compound, system, method, remark, result
O interstitial near the amorphous HfO2/amorphous SiO2 interface, "1.8 Å into the amorphous HfO2 from interface 2, bonded to 4 Hf at charge +2, bonded to 2 Hf + 1 Si at charge -2", HSE, one site in one model; a metastable level; includes a wider rearrangement of the stack; the defect moves or rebonds away from this site; not converged with the cell's size; this method missed its lab check; includes rebonding, vertical level above valence band of amorphous HfO2 (charge +1 to 0) 3.05 eV; relaxation energy after the vertical transition (charge +1 to 0) 2.09 eV; mass-weighted displacement ΔQ between the charge states (+1/0) 9.1 amu^½ Å
oxygen vacancy near the a-HfO2/a-Al2O3 interface, "4.2 Å into the amorphous Al2O3 from interface 2, at a site bonded to 3 Al", HSE, one site in one model; a metastable level; this method missed its lab check; includes rebonding, vertical level above valence band of amorphous HfO2 (charge +1 to 0) 5.49 eV; relaxation energy after the vertical transition (charge +1 to 0) 2.44 eV; vertical level above valence band of amorphous HfO2 (charge 0 to +1) 1.21 eV; relaxation energy after the vertical transition (charge 0 to +1) 1.84 eV; mass-weighted displacement ΔQ between the charge states (+1/0) 9.4 amu^½ Å